{"compound": "MgZnSe₂", "space_group": "P4̄m2", "system": "substitutional Sb on the Mg site, alloy with an ordered atomic arrangement", "method": "r2SCAN+rVV10", "shortest Sb–Se separation, defect charge +3 [Å]": 2.53, "Sb displacement from the ideal lattice site, charge state +3 [Å]": 0.01, "shortest Sb–Se separation, defect charge +1 [Å]": 2.76, "Sb displacement from the ideal lattice site, charge state +1 [Å]": 0.03, "shortest Sb–Se separation, defect charge 0 [Å]": 2.73, "Sb displacement from the ideal lattice site, charge state 0 [Å]": 0.80}
{"compound": "MgZn7Se8", "space_group": "F-43m", "system": "Sb on Mg's site, an ordered alloy", "method": "DD-RSH-CAM", "shortest Sb–Se separation, defect charge 0 [Å]": 2.69, "Sb displacement from the ideal lattice site, charge state 0 [Å]": 0.89, "shortest Sb–Zn separation, defect charge -1 [Å]": 2.73, "Sb displacement from the ideal lattice site, charge state -1 [Å]": 0.84}